{"formula": "zirconium diboride (ZrB₂)", "sg": "P6/mmm", "case": "AlB2-type structure, in shear on (10-10) along [-12-10], other stresses relaxed", "xc": "DFT-r2SCAN", "bond length d of the most stretched B–B pair at a shear strain of 17.5% [Å]": 2.141, "bond length d of the most stretched B–B pair at a shear strain of 19.2% [Å]": 2.231, "bond length d of the most stretched B–B pair at a shear strain of 21% [Å]": 2.353}